First-principles data

HfGeSe4 (I41/a, No. 88), +2.4% strain along the [100] axis, no transverse cell relaxation; HSE06 hybrid DFT; D(E) averaged from about 0.4 eV below to about 0.4 eV above EF: 0.142 states/eV per atom; E_strained − E_unstrained: 5.969 meV/atom; uniaxial stress σ (positive in tension): 3.438 GPa
ZrSn4S9Te (P3m1, No. 156); DFT-LDA; D(E) averaged from about 0.4 eV below to about 0.4 eV above EF: 0.168 states/eV per atom
AlAgZr2 (Cmmm, No. 65); AM05; D(E) averaged from about 0.4 eV below to about 0.4 eV above EF: 0.778 states/eV per atom
Zr2VSe6 (P-31m, No. 162); HSE06+D3(BJ) (remark: doubtful: the run may have ended in a false, metastable or unconverged electronic or spin state); D(E) averaged from about 0.4 eV below to about 0.4 eV above EF: 0.264 states/eV per atom; electron spin polarization in an energy window around EF: 43.46 %; largest local spin magnetic moment μ_spin: 1.738 Bohr magnetons
NiRh2LaB (P4/mmm, No. 123); r2SCAN meta-GGA; D(E) averaged from about 0.4 eV below to about 0.4 eV above EF: 0.221 states/eV per atom
Al3Cr8C (P422, No. 89); rSCAN; D(E) averaged from about 0.4 eV below to about 0.4 eV above EF: 0.857 states/eV per atom
La6Sb2BiAs3 (C2, No. 5); r²SCAN+SOC; D(E) averaged from about 0.4 eV below to about 0.4 eV above EF: 0.145 states/eV per atom
InHfTi2 (Cmmm, No. 65); r²SCAN+D3(BJ); D(E) averaged from about 0.4 eV below to about 0.4 eV above EF: 1.059 states/eV per atom
Pd2NiW3Ti6 (Immm, No. 71); r2SCAN meta-GGA; D(E) averaged from about 0.4 eV below to about 0.4 eV above EF: 0.562 states/eV per atom; highest Γ-point phonon frequency of the simulation cell: 304.2 1/cm; mixing energy relative to Ti2WNi and Ti2WPd in the Fm-3m structure: 1.408 meV/atom
V2NbS3 (R32, No. 155); r2SCAN meta-GGA; D(E) averaged from about 0.4 eV below to about 0.4 eV above EF: 0.714 states/eV per atom; mixing energy relative to NbS and VS in the P-6m2 structure: 24.02 meV/atom
ScLu3B8 (P6/mmm, No. 191); HSE06 hybrid DFT; D(E) averaged from about 0.4 eV below to about 0.4 eV above EF: 0.221 states/eV per atom; mixing energy relative to ScB2 and LuB2 in the P6/mmm structure: 8.011 meV/atom
InSc2Hf6 (Immm, No. 71); rev-vdW-DF2; D(E) averaged from about 0.4 eV below to about 0.4 eV above EF: 1.133 states/eV per atom
Rh6LuY2Ca3 (Cmmm, No. 65); r2SCAN meta-GGA; D(E) averaged from about 0.4 eV below to about 0.4 eV above EF: 0.376 states/eV per atom; highest Γ-point phonon frequency of the simulation cell: 244.7 1/cm; mixing energy relative to CaYRh2 and CaLuRh2 in the P4/mmm structure: 1.633 meV/atom
Nb3Bi (Pm-3n); r2SCAN meta-GGA; D(E) averaged from about 0.4 eV below to about 0.4 eV above EF: 0.573 states/eV per atom; highest Γ-point phonon frequency of the simulation cell: 209.3 1/cm
Ca2Pt5AuAl4 (Cmmm); r²SCAN-L (remark: doubtful); D(E) averaged from about 0.4 eV below to about 0.4 eV above EF: 0.302 states/eV per atom
ordered Hf0.75Zr0.25RuSb (P-43m, No. 215); DFT-LDA; D(E) averaged from about 0.4 eV below to about 0.4 eV above EF: 1.034 states/eV per atom; mixing energy relative to HfRuSb and ZrRuSb in the F-43m structure: -0.320 meV/atom